r²SCAN gives AlFe2(01-11) (P-3m1) (Fe-terminated, with Al beneath) a work function of 4.67 eV.
r²SCAN predicts that the (100) surface of Y2Ni3RhGa4 (P-4m2) (ending in YNiRhGa2 over YNi2Ga2) has a work function of 4.17 eV.
r²SCAN gives Ir3Mg13(11-20) (R-3c) (terminated by 4 Mg, with 2 Mg beneath) a work function of 3.46 eV.
r²SCAN gives Rh3ScSi7(10-11) (R-3c) (Si-terminated, with RhSi and Sc beneath) a work function of 4.38 eV.
r²SCAN gives AgPt2Ca2(101) (Immm) (Ag-terminated, with Ca beneath) a work function of 3.57 eV.
r²SCAN gives PtY2Si3(0001) (P6/mmm) (terminated by 2 Y, with PtSi3 beneath) a work function of 3.72 eV.
r²SCAN gives PdIrMg4La2(100) (Amm2) (Mg-terminated, with LaIr beneath) a work function of 3.27 eV.
r²SCAN gives the (11-1) surface of Cu2ZnSnSeS3 (P1) (ending in SnS2 over Cu) a work function of 5.26 eV.
r²SCAN gives Al5Co6Mn(010) (Cmmm) (Co2Al2-terminated, with MnCo2Al beneath) a work function of 4.88 eV.
r²SCAN predicts that the (110) surface of UFe4P12 (Im-3) (ending in P over 2 P) has a work function of 4.76 eV.
r²SCAN gives Fe12LaB6(10-11) (R-3m) (terminated by 2 Fe, with Fe beneath) a work function of 4.08 eV.
r²SCAN gives 4H hexagonal Ag(10-11) (terminated by a half-occupied layer of Ag, with Ag and Ag beneath) a work function of 4.30 eV. Experiment gives Ag (fcc, Fm-3m) a work function of 4.26 eV.
r2SCAN+rVV10 predicts that Sn4Te5(01-11) (P-3m1) (Te-terminated, with Sn, Sn, Te, Te and Te beneath) has a work function of 4.60 eV.
r²SCAN predicts that Be13Gd(100) (Fm-3c) (Gd-terminated, with 2 Be beneath) has a work function of 2.46 eV.
r²SCAN gives Rh2FeSe4(20-1) (C2/m) (Se-terminated, with Rh, Se and Fe beneath) a work function of 5.04 eV.
r²SCAN gives the (10-10) surface of CeMgTl (P-62m) (ending in Ce over Tl) a work function of 3.02 eV.
r²SCAN predicts that the (101) surface of Sr2NiReO6 (I4/m) (ending in half a plane of Ni over O) has a work function of 3.06 eV.
r²SCAN gives AlNd2Ge6(110) (C2/m) (terminated by 2 Ge, with 2 Ge beneath) a work function of 4.45 eV.
r²SCAN gives CrV3Nb2(10-11) (R-3m) (Nb-terminated, with V beneath) a work function of 3.80 eV.
r²SCAN predicts that CdCuPr(10-10) (P-62m) (Cd-terminated, with Cu beneath) has a work function of 3.77 eV.
r²SCAN predicts that CoSn-type PbRh(0001) (terminated by 2 Pb, with Rh3Pb beneath) has a work function of 4.09 eV.
r²SCAN gives Ta8CN7(311) (Fm-3m) (terminated by a half-occupied layer of Ta, with 4 N, 4 Ta and CN3 beneath) a work function of 3.86 eV.
r²SCAN predicts that Ca4SrBa15(001) (P4/mmm) (BaCa-terminated, with 2 Ba beneath) has a work function of 2.45 eV.
r²SCAN gives AlMg4Y5(001) (P4/mmm) (Y-terminated, with Mg, Y and Al beneath) a work function of 2.99 eV.
r²SCAN gives Al2Au2Sm(001) (P4/nmm) (Sm-terminated, with Al beneath) a work function of 2.73 eV.
r²SCAN gives ZrSc6Y(0001) (P-6m2) (Sc3Zr-terminated, with YSc3 beneath) a work function of 3.76 eV.
r²SCAN gives the (100) surface of TbMn4Al8 (I4/mmm) (ending in Al over Al and 4 Mn) a work function of 4.46 eV.
r²SCAN predicts that Al2Ga9Y3(001) (Immm) (Y-terminated, with 2 Ga beneath) has a work function of 3.86 eV.
r²SCAN predicts that the (001) surface of Ca2Ir2InSn3 (Cm) (ending in Sn over CaIr and In) has a work function of 4.24 eV.
r²SCAN gives the (110) surface of ScGa (Cmcm) (ending in Ga over Sc) a work function of 3.84 eV.
r²SCAN gives In5YSr4(100) (P4/mmm) (Sr4Y-terminated, with 5 In beneath) a work function of 2.66 eV.
r²SCAN gives the (010) surface of NiCu3 (Pmmm) (ending in NiCu over 2 Cu) a work function of 4.82 eV.